First-principles data

Within r²SCAN ΔSCF on r²SCAN+rVV10 geometries, a C atom (in a molecule with no bond to the surface; bonded to 3 H and N; one of 4 alike) of intact adsorbed W(NtBu)2(NMe2)2 on α-cristobalite SiO2(101) with 2.4 OSiMe3 and 2.4 OH per nm² (coverage 0.61 per nm²) (remark: its lab check passed, but had no case like this; one of several forms of this termination) is found to have a core-level C 1s binding energy (from the vacuum level of the adsorbate-free surface, calibrated to one measured line) of 289.96 eV.